Simulation summary

When LiPd<sub>2</sub>Ni<sub>9</sub> in P-3m1 is calculated with r²SCAN+rVV10, the magnetic moment is 0.57 μB/atom.